DFT results

CaCoSi$_{2}$O$_{6}$ pyroxene by r2SCAN+U (remark: without LO-TO splitting) → highest Γ-point phonon frequency 1049 1/cm